Q: What does LAK on r2SCAN geometries give for an O atom (bonded to 2 Ga and 1 Zn; 2.58 Å from the defect) at interstitial H (charge -1; as H on metal; nearest metals Ga at 1.6 Å, Ga at 2.7 Å, Zn at 2.7 Å, Zn at 3.0 Å and Zn at 3.3 Å) in a-In–Ga–Zn–O with cation ratio In:Ga:Zn = 1:2:1 (remark: such values missed their lab check; a learned potential made the glass; usually not the lowest form at this charge)?
A: The C_Q(¹⁷O) is 4.36 MHz.

Q: What does DFT-r2SCAN give for an O atom (bonded to 1 In and 3 Zn; 2.76 Å from the defect) at an O vacancy holding two H (charge +2; as one H on metal and a hydroxyl; the missing O was bonded to 3 In and 1 Zn; nearest metals Zn at 1.7 Å, In at 2.0 Å, In at 2.6 Å, In at 3.0 Å and In at 3.6 Å) in amorphous In-Zn oxide (In:Zn = 1:3) (remark: such values missed their lab check; a learned potential made the glass)?
A: The C_Q(¹⁷O) is 3.08 MHz and the electric field gradient asymmetry parameter is 0.57.

Q: What does r2SCAN with semicore states give for an O atom (bonded to 3 In at 2.08 to 2.14 Å) in amorphous In-Ga-Zn oxide (In:Ga:Zn = 4:1:1) (defect-free, quenched sample 5) (remark: such values missed their lab check; a learned potential made the glass)?
A: The C_Q(¹⁷O) is 4.16 MHz.

Task: estimate the LAK on r2SCAN geometries result for an O atom (bonded to 4 In at 2.09 to 2.32 Å) in non-crystalline In-Ga oxide of metal composition In:Ga = 2:1 (defect-free, melt-quenched sample 5) (remark: such values missed their lab check; a learned potential made the glass; the sign means little, as η is near 1).
Answer: C_Q(¹⁷O) -1.42 MHz

Q: What does LAK on r2SCAN geometries give for an O atom (bonded to 3 In and 1 Zn; 3.89 Å from the defect) at interstitial H (charge -1; as a hydroxyl; nearest metals Zn at 2.2 Å, In at 2.4 Å, In at 2.6 Å, Zn at 2.7 Å and Zn at 2.8 Å) in a-In–Ga–Zn–O with cation ratio In:Ga:Zn = 2:1:3 (remark: such values missed their lab check; a learned potential made the glass; it may ionize in a larger cell; metals trap two of the electrons, and in HSE06 such forms are almost never as stable as charge +1)?
A: The C_Q(¹⁷O) is 2.27 MHz.

Task: estimate the HSE06 on r2SCAN geometries result for an O atom (bonded to 1 Ga and 2 Zn; 2.01 Å from the defect) at interstitial H (charge -1; as a hydroxyl; nearest metals Ga at 2.5 Å, Zn at 2.6 Å, Ga at 2.7 Å, Zn at 2.7 Å and Zn at 2.9 Å) in non-crystalline Ga-Zn oxide of metal composition Ga:Zn = 2:1 (remark: such values missed their lab check; a learned potential made the glass; metals trap two of the electrons; includes a lasting rearrangement of the glass).
Answer: C_Q(¹⁷O) 5.23 MHz

Task: estimate the DFT-r2SCAN result for an O atom (bonded to 2 In and 1 Ga; 3.06 Å from the defect) at interstitial H (charge +1; as a hydroxyl; nearest metals In at 2.7 Å, Zn at 2.9 Å, In at 3.0 Å, Zn at 3.0 Å and In at 3.0 Å) in a-In–Ga–Zn–O with cation ratio In:Ga:Zn = 2:2:1 (remark: such values missed their lab check; a learned potential made the glass; includes a lasting rearrangement of the glass).
Answer: C_Q(¹⁷O) 4.96 MHz and electric field gradient asymmetry parameter 0.23

Q: What does HSE06 on r2SCAN geometries give for an O atom (bonded to 1 In and 2 Ga; to 2 In and 2 Ga without the defect; 2.19 Å from the defect) at an O vacancy holding two H (charge 0; as two H on metals; the missing O was bonded to 2 In and 2 Ga; nearest metals Ga at 2.2 Å, In at 2.3 Å, In at 2.4 Å, Ga at 2.5 Å and In at 3.4 Å) in a-In–Ga–Zn–O with cation ratio In:Ga:Zn = 2:3:1 (remark: such values missed their lab check; a learned potential made the glass)?
A: The C_Q(¹⁷O) is 5.98 MHz.